Simulation summary

## Fe2SeTe (Pmmn), ε = -2.4% along [001], all other strain components zero
DFT (PBEsol) results
mean nearest-neighbour distance: 2.453 Å
shortest Se nearest-neighbour distance: 2.409 Å
distance from Se to its farthest first-shell neighbor: 2.490 Å

## WS2, sheet, +4% biaxial strain in its plane
DFT (PBEsol) results
mean nearest-neighbour distance: 2.428 Å
height difference Δz between the highest and lowest atoms: 3.050 Å
shortest S nearest-neighbour distance: 2.428 Å
distance from S to its farthest first-shell neighbor: 2.428 Å

## Sc2AlN3 (I4/mmm), ε = +3% along [110], all other strain components zero
DFT (PBE) results
mean nearest-neighbour distance: 2.099 Å
shortest N nearest-neighbour distance: 2.077 Å
distance from N to its farthest first-shell neighbor: 2.336 Å

## RhPtO4 (Pmmm), +2.4% (001) biaxial strain, out-of-plane dimension fixed
DFT (PBE) results
mean nearest-neighbour distance: 2.018 Å
shortest Rh nearest-neighbour distance: 1.993 Å
distance from Rh to its farthest first-shell neighbor: 2.052 Å